Crystal, Case, Functional, Remark, Shortest bond from adsorbate I to surface Ru [Å], Shortest bond from adsorbate Hf to surface Ru [Å], Largest change in Hf-I bond length on adsorption [Å]
HfI4 on clean Ru(0001), "not dissociated, surface concentration 0.99E14 cm-2", r²SCAN+rVV10, "partly dissociated, with a bond stretched by over 18%", 2.74, 2.43, 0.512